Simulation summary

WAlO4 (Cmmm, no. 65), Lu atom occupying a W lattice site (Lu_W), site fraction 1/4 by MS-B86bl (remark: doubtful: the average over energy may be far from the value at the Fermi level itself, and can even change the other way) → density of states within about 0.4 eV of the Fermi level 0.127 states/eV per atom
Mo3Si4C7 (R3m), Sb substituting for Si (site 2 of 4), 8.33% Sb by DFT (r2SCAN) → density of states within about 0.4 eV of the Fermi level 0.339 states/eV per atom